At the r2SCAN+rVV10 level, tetragonal (P42/nmc) ZrO2 doped with Al on 6.25% of the cation sites, with compensating vacancies on 1.56% and uncompensated vacancies on 3.12% of the O sites (zero stress, one Zr30Al2O61 special quasirandom structure (SQS)) shows an effective CN of Al of 4.0, a mean bond length at Al sites of 1.827 Å, an effective CN of Zr of 6.4, a mean bond length at Zr sites of 2.148 Å, an effective CN of O of 3.2 and a mean bond length at O sites of 2.118 Å.

At the r2SCAN+rVV10 level, wurtzite AlN with In on 8.33% of the cation sites, with the dopants confined to every second basal plane (stress-free, Al44In4N48 cell) shows an effective CN of Al of 4.0, a mean bond length at Al sites of 1.895 Å, an effective CN of In of 4.0, a mean bond length at In sites of 2.108 Å, an effective CN of N of 3.9 and a mean bond length at N sites of 1.903 Å.

At the r2SCAN+rVV10 level, h-BN-like AlN with 16.7% Gd substitution on the cation sublattice, layers constrained to be planar (pinned to the wurtzite polymorph's (0001) surface mesh, biaxial in-plane strain of -1%, cation disorder from a single Al40Gd8N48 SQS) shows an effective CN of Al of 3.3, a mean bond length at Al sites of 1.818 Å, an effective CN of Gd of 4.1, a mean bond length at Gd sites of 2.196 Å, an effective CN of N of 3.0 and a mean bond length at N sites of 1.827 Å.

According to r2SCAN+rVV10, indium-doped wurtzite Al0.67Sc0.33N (2.08% of cation sites) (zero stress, one Al31Sc16InN48 special quasirandom structure (SQS)) has an effective CN of Al of 4.0, a mean bond length at Al sites of 1.909 Å, an effective CN of Sc of 4.0, a mean bond length at Sc sites of 2.074 Å, an effective CN of In of 4.0 and a mean bond length at In sites of 2.121 Å.

According to r2SCAN+rVV10, wurtzite AlN:Hf with 6.25% cation-site substitution and 2.08% of cation sites vacant for charge compensation ((0001) layer biaxially strained by -2%, one Al44Hf3N48 quasirandom cell, no configurational averaging) has an effective CN of Al of 4.0, a mean bond length at Al sites of 1.874 Å, an effective CN of Hf of 4.1, a mean bond length at Hf sites of 2.032 Å, an effective CN of N of 3.9 and a mean bond length at N sites of 1.880 Å.

At the r2SCAN+rVV10 level, AlN:Zn,Si (8.33 and 8.33 cat%, respectively), layered hexagonal structure with the layers fixed flat (pinned to the wurtzite polymorph's (0001) surface mesh, biaxial in-plane strain of -3%, cation disorder from a single Al40Zn4Si4N48 SQS) shows an effective CN of Al of 3.2, a mean bond length at Al sites of 1.769 Å, an effective CN of Zn of 3.1, a mean bond length at Zn sites of 1.842 Å, an effective CN of Si of 3.1 and a mean bond length at Si sites of 1.654 Å.

At the r2SCAN+rVV10 level, tetragonal (P42/nmc) Hf0.5Zr0.5O2 with Al on 12.5% of the cation sites and compensating vacancies on 3.12% of the O sites (clamped to the polar phase's (111) plane at 0% biaxial strain, in its own lowest orientation, one quasi-random Hf14Zr14Al4O62 cell) (remark: the tetragonal cell is distorted, and is tetragonal only on average) shows an effective CN of Al of 4.3, a mean bond length at Al sites of 1.828 Å, an effective CN of Hf of 6.4, a mean bond length at Hf sites of 2.124 Å, an effective CN of Zr of 6.7 and a mean bond length at Zr sites of 2.151 Å.

At the r2SCAN+rVV10 level, lutetium-doped wurtzite AlN (4.17% of cation sites) (zero stress, one Al46Lu2N48 special quasirandom structure (SQS)) shows an effective CN of Al of 4.0, a mean bond length at Al sites of 1.893 Å, an effective CN of Lu of 4.0, a mean bond length at Lu sites of 2.127 Å, an effective CN of N of 3.9 and a mean bond length at N sites of 1.897 Å.

According to r2SCAN+rVV10, wurtzite AlN:Zr with 12.5% cation-site substitution and 4.17% of cation sites vacant for charge compensation (zero stress, one Al40Zr6N48 special quasirandom structure (SQS)) has an effective CN of Al of 4.0, a mean bond length at Al sites of 1.896 Å, an effective CN of Zr of 4.1, a mean bond length at Zr sites of 2.071 Å, an effective CN of N of 3.7 and a mean bond length at N sites of 1.909 Å.

At the r2SCAN+rVV10 level, wurtzite AlN co-doped with Mg (8.33% of cation sites) and Si (8.33% of cation sites) ((0001) layer biaxially strained by -3%, one Al40Mg4Si4N48 quasirandom cell, no configurational averaging) shows an effective CN of Al of 3.9, a mean bond length at Al sites of 1.857 Å, an effective CN of Mg of 4.0, a mean bond length at Mg sites of 1.989 Å, an effective CN of Si of 4.0 and a mean bond length at Si sites of 1.758 Å.

At the r2SCAN+rVV10 level, yttrium-doped wurtzite Al0.83Sc0.17N (12.5% of cation sites) (zero stress, one Al34Sc8Y6N48 special quasirandom structure (SQS)) shows an effective CN of Al of 3.9, a mean bond length at Al sites of 1.911 Å, an effective CN of Y of 4.1, a mean bond length at Y sites of 2.209 Å, an effective CN of Sc of 3.9 and a mean bond length at Sc sites of 2.080 Å.

At the r2SCAN+rVV10 level, wurtzite AlN co-doped with B (12.5% of cation sites) and Gd (12.5% of cation sites) (zero stress, one Al36B6Gd6N48 special quasirandom structure (SQS)) shows an effective CN of Al of 3.9, a mean bond length at Al sites of 1.898 Å, an effective CN of Gd of 4.0, a mean bond length at Gd sites of 2.228 Å, an effective CN of B of 3.1 and a mean bond length at B sites of 1.529 Å.

According to r2SCAN+rVV10, h-BN-like AlN with 16.7% Nd substitution on the cation sublattice, layers constrained to be planar (zero stress, one Al40Nd8N48 special quasirandom structure (SQS)) has an effective CN of Al of 4.0, a mean bond length at Al sites of 1.941 Å, an effective CN of Nd of 4.8, a mean bond length at Nd sites of 2.319 Å, an effective CN of N of 3.6 and a mean bond length at N sites of 1.952 Å.

According to r2SCAN+rVV10, wurtzite AlN co-doped with Ga (4.17% of cation sites) and Y (4.17% of cation sites) (zero stress, one Al44Ga2Y2N48 special quasirandom structure (SQS)) has an effective CN of Al of 4.0, a mean bond length at Al sites of 1.894 Å, an effective CN of Ga of 4.0, a mean bond length at Ga sites of 1.950 Å, an effective CN of Y of 4.0 and a mean bond length at Y sites of 2.176 Å.

According to r2SCAN+rVV10, h-BN-like AlN with 25% B substitution on the cation sublattice, layers constrained to be planar (zero stress, one Al36B12N48 special quasirandom structure (SQS)) has an effective CN of Al of 3.7, a mean bond length at Al sites of 1.873 Å, an effective CN of B of 2.9, a mean bond length at B sites of 1.508 Å, an effective CN of N of 2.6 and a mean bond length at N sites of 1.685 Å.

According to r2SCAN+rVV10, P21/c ZrO2 with 6.25% of the cations replaced by Al, charge-balanced by O vacancies at 1.56% site concentration (in-plane lattice fixed to the polar phase's (001) plane at -2% biaxial strain, most stable orientation of this phase, one Zr30Al2O63 special quasirandom structure) has an effective CN of Al of 5.2, a mean bond length at Al sites of 1.918 Å, an effective CN of Zr of 6.5, a mean bond length at Zr sites of 2.118 Å, an effective CN of O of 3.3 and a mean bond length at O sites of 2.104 Å.

At the r2SCAN+rVV10 level, wurtzite Al0.67Sc0.33N co-doped with Mg (4.17% of cation sites) and Ti (4.17% of cation sites) (zero stress, one Al28Sc16Ti2Mg2N48 special quasirandom structure (SQS)) shows an effective CN of Al of 4.0, a mean bond length at Al sites of 1.908 Å, an effective CN of Sc of 4.0, a mean bond length at Sc sites of 2.075 Å, an effective CN of Ti of 3.9 and a mean bond length at Ti sites of 1.936 Å.

At the r2SCAN+rVV10 level, AlN in the flat-layer P6_3/mmc-type hexagonal structure (planarity imposed), cation sites 18.8% occupied by Ge and 6.25% vacant for charge neutrality (zero stress, one Al36Ge9N48 special quasirandom structure (SQS)) shows an effective CN of Al of 4.4, a mean bond length at Al sites of 1.931 Å, an effective CN of Ge of 4.2, a mean bond length at Ge sites of 1.896 Å, an effective CN of N of 4.1 and a mean bond length at N sites of 1.924 Å.

According to r2SCAN+rVV10, h-BN-like Al0.75Sc0.25N with 12.5% B substitution on the cation sublattice, layers constrained to be planar (zero stress, one Al30Sc12B6N48 special quasirandom structure (SQS)) has an effective CN of Al of 4.1, a mean bond length at Al sites of 1.931 Å, an effective CN of B of 2.5, a mean bond length at B sites of 1.469 Å, an effective CN of Sc of 4.6 and a mean bond length at Sc sites of 2.109 Å.

According to r2SCAN+rVV10, antipolar o-ZrO2 (Pbca) containing 12.5% Al and 6.25% Ge on a cation basis plus compensating V_O on 3.12% of the O sublattice (zero stress, one Zr26Al4Ge2O62 special quasirandom structure (SQS)) has an effective CN of Al of 5.1, a mean bond length at Al sites of 1.904 Å, an effective CN of Zr of 6.5, a mean bond length at Zr sites of 2.136 Å, an effective CN of Ge of 4.3 and a mean bond length at Ge sites of 1.804 Å.

According to r2SCAN+rVV10, wurtzite Al0.67Sc0.33N with Ca on 4.17% of the cation sites and O on 4.17% of the anion sites (zero stress, one Al30Sc16Ca2N46O2 special quasirandom structure (SQS)) has an effective CN of Al of 4.0, a mean bond length at Al sites of 1.908 Å, an effective CN of Sc of 4.0, a mean bond length at Sc sites of 2.079 Å, an effective CN of Ca of 4.1 and a mean bond length at Ca sites of 2.258 Å.

According to r2SCAN+rVV10, tetragonal (P42/nmc) Hf0.5Zr0.5O2 with Al on 12.5% of the cation sites, Ti on 6.25% of the cation sites and compensating vacancies on 3.12% of the O sites (stress-free, one quasi-random Hf13Zr13Al4Ti2O62 cell) has an effective CN of Al of 4.4, a mean bond length at Al sites of 1.825 Å, an effective CN of Hf of 6.6, a mean bond length at Hf sites of 2.132 Å, an effective CN of Zr of 6.2 and a mean bond length at Zr sites of 2.125 Å.

According to r2SCAN+rVV10, wurtzite Al0.75Sc0.25N co-doped with Zn (2.08% of cation sites) and Hf (2.08% of cation sites) (zero stress, one Al34Sc12HfZnN48 special quasirandom structure (SQS)) has an effective CN of Al of 4.0, a mean bond length at Al sites of 1.901 Å, an effective CN of Sc of 4.0, a mean bond length at Sc sites of 2.076 Å, an effective CN of Zn of 4.0 and a mean bond length at Zn sites of 2.036 Å.

At the r2SCAN+rVV10 level, monoclinic (P21/c) ZrO2 where Al and Sc occupy 6.25% and 6.25% of the cation sites and compensating vacancies occupy 3.12% of the O sites (zero stress, one Zr28Al2Sc2O62 special quasirandom structure (SQS)) shows an effective CN of Al of 5.3, a mean bond length at Al sites of 1.918 Å, an effective CN of Zr of 6.5, a mean bond length at Zr sites of 2.130 Å, an effective CN of Sc of 6.7 and a mean bond length at Sc sites of 2.156 Å.